DFT results

r2SCAN gives Ge on Si's site in beta-Si3N4 [P63/m] (charge -2) (remark: such values missed their lab check) an initial-state ΔBE(N 1s) vs. defect-free crystal (single atom at r = 3.6 Å from defect center) of -0.80 eV, an initial-state ΔBE(N 1s) vs. defect-free crystal (single atom at r = 3.7 Å from defect center) of -1.17 eV, an initial-state ΔBE(Si 2p) vs. defect-free crystal (single atom at r = 3.7 Å from defect center) of -1.90 eV and an initial-state ΔBE(N 1s) vs. defect-free crystal (single atom at r = 5.2 Å from defect center) of -1.20 eV. r2SCAN predicts that interstitial O in wurtzite GaN [P63mc] (charge 0) (remark: such values missed their lab check) has an initial-state ΔBE(N 1s) vs. defect-free crystal (single atom at r = 1.5 Å from defect center) of 0.60 eV, an initial-state ΔBE(N 1s) vs. defect-free crystal (single atom at r = 2.4 Å from defect center) of -0.27 eV, a mean initial-state N 1s binding energy shift of 2 atoms at 2.8 Å from the defect centre, relative to the pristine crystal of -0.04 eV, a mean initial-state N 1s binding energy shift of 2 atoms at 3.0 Å from the defect centre, relative to the pristine crystal of 0.06 eV, a mean initial-state N 1s binding energy shift of 2 atoms at 3.3 Å from the defect centre, relative to the pristine crystal of 0.11 eV and an initial-state ΔBE(N 1s) vs. defect-free crystal (single atom at r = 3.6 Å from defect center) of -0.13 eV.